DFT results

Task: estimate the PW91 result for the (100) surface of RbAuS [Cmcm] (9.9 Å film).
Answer: CBM depth below vacuum 2.3 eV